Calculated properties

Compound & Symmetry & System & Functional & Remark & Result \\
\hline
NbRu2Fe & P4/mmm & - & SevenNet-0 (machine-learned potential) & - & shear modulus (Hill average) 29.64 GPa; Young's modulus (Hill average) 84.56 GPa; elastic constant C11 205.3 GPa; elastic constant C12 194.7 GPa; elastic constant C13 178.2 GPa; elastic constant C33 211.7 GPa \\
Al4InPAs4 & Imm2, orthorhombic & - & MACE-MPA-0 (machine-learned potential) & - & shear modulus (Hill average) 33.35 GPa; Young's modulus (Hill average) 87.57 GPa; Poisson's ratio (Hill average) 0.313; Vickers hardness (empirical estimate) 5.036 GPa; longitudinal speed of sound in a polycrystal 5.641 km/s; transverse speed of sound in a polycrystal 2.944 km/s \\
HfNb2NiSi4 & Pm & - & MACE-MPA-0 (machine-learned potential) & - & shear modulus (Hill average) 72.53 GPa; Young's modulus (Hill average) 192.3 GPa; Poisson's ratio (Hill average) 0.326; longitudinal speed of sound in a polycrystal 6.148 km/s; transverse speed of sound in a polycrystal 3.127 km/s; elastic Debye temperature 423.2 K \\
ScYSe3 & P21/m & on the lattice of ScBiSe3 & SevenNet-l3i5 (machine-learned potential) & - & shear modulus (Hill average) 16.68 GPa; Young's modulus (Hill average) 42.10 GPa; Poisson's ratio (Hill average) 0.262; longitudinal speed of sound in a polycrystal 3.493 km/s; transverse speed of sound in a polycrystal 1.984 km/s; elastic Debye temperature 213.6 K \\
intermetallic Ni3CuAl2 & P3m1, trigonal & - & EAM (force field) & doubtful: it relaxed to a cell whose proportions differ from the given one's by over 8% & shear modulus (Hill average) 29.35 GPa; Young's modulus (Hill average) 76.47 GPa; elastic constant C11 117.6 GPa; elastic constant C12 44.82 GPa; elastic constant C13 31.52 GPa; elastic constant C33 130.4 GPa \\
molybdenum copper boride (MoCu2B4) & Immm, orthorhombic & - & PET-OMat-S (machine-learned potential) & - & shear modulus (Hill average) 73.84 GPa; Young's modulus (Hill average) 198.3 GPa; Poisson's ratio (Hill average) 0.343; longitudinal speed of sound in a polycrystal 6.618 km/s; transverse speed of sound in a polycrystal 3.236 km/s; elastic Debye temperature 521.1 K \\
Ti4C3 & R-3m & - & SevenNet-l3i5 (machine-learned potential) & - & shear modulus (Hill average) 103.4 GPa; Young's modulus (Hill average) 261.1 GPa; elastic constant C11 387.6 GPa; elastic constant C12 99.06 GPa; elastic constant C13 89.60 GPa; elastic constant C33 322.8 GPa \\
intermetallic Mn3Pd4 & C2/m, monoclinic & - & PET-OMat-S (machine-learned potential) & not the ground state & shear modulus (Hill average) 38.63 GPa; Young's modulus (Hill average) 104.3 GPa; Poisson's ratio (Hill average) 0.350; longitudinal speed of sound in a polycrystal 4.273 km/s; transverse speed of sound in a polycrystal 2.050 km/s; elastic Debye temperature 276.8 K \\
MgBeGe2As4 & I-42m, tetragonal & - & PET-MAD-S 1.6 (machine-learned potential) & - & shear modulus (Hill average) 34.60 GPa; Young's modulus (Hill average) 87.65 GPa; elastic constant C11 96.82 GPa; elastic constant C12 44.28 GPa; elastic constant C13 48.26 GPa; elastic constant C33 88.57 GPa \\
Ge4H6Cl10Si4 & P-1, triclinic & - & rVV10 & - & shear modulus (Hill average) 5.06 GPa; Young's modulus (Hill average) 12.98 GPa; Poisson's ratio (Hill average) 0.281 \\
zinc indium selenide (ZnIn2Se4) & P-42m, tetragonal & - & LDA & - & shear modulus (Hill average) 21.66 GPa; Young's modulus (Hill average) 56.39 GPa; elastic constant C11 63.49 GPa; elastic constant C12 37.52 GPa; elastic constant C13 39.91 GPa \\
intermetallic WFeIr2 & P4/mmm, tetragonal & on the lattice of NbFeIr2 & HSE06 & doubtful & shear modulus (Hill average) 139.5 GPa; Young's modulus (Hill average) 354.1 GPa; elastic constant C11 366.0 GPa; elastic constant C12 166.0 GPa; elastic constant C13 202.0 GPa; elastic constant C33 459.4 GPa \\
intermetallic ZnCu7 & Fm-3m, cubic & - & GFN1-xTB (tight binding) & - & shear modulus (Hill average) 9.59 GPa; Young's modulus (Hill average) 27.37 GPa; elastic constant C11 70.40 GPa; elastic constant C12 58.36 GPa; elastic constant C44 13.11 GPa; Poisson's ratio (Hill average) 0.427 \\
ZnHgSeTe & C2, monoclinic & P1 order with 50% unlike pairs & Stillinger-Weber (force field) & - & shear modulus (Hill average) 22.40 GPa; Young's modulus (Hill average) 59.57 GPa; highest zone-centre vibration of the computed cell 303.6 cm⁻¹; energy relative to the Cc order 7.425 meV/atom; Poisson's ratio (Hill average) 0.330; longitudinal speed of sound in a polycrystal 3.549 km/s \\
barium lutetium tantalum oxide (Ba2LuTaO6) & P4/mmm, tetragonal & - & MACE-MPA-0 (machine-learned potential) & - & shear modulus (Hill average) 82.89 GPa; Young's modulus (Hill average) 207.3 GPa; elastic constant C11 283.0 GPa; elastic constant C12 81.23 GPa; elastic constant C13 69.34 GPa; elastic constant C33 243.3 GPa \\
Ga5B2P4Sb3 & R3m, rhombohedral & - & MACE-MPA-0 (machine-learned potential) & - & shear modulus (Hill average) 34.84 GPa; Young's modulus (Hill average) 90.21 GPa; elastic constant C11 123.0 GPa; elastic constant C12 45.37 GPa; elastic constant C13 45.82 GPa; elastic constant C33 140.4 GPa \\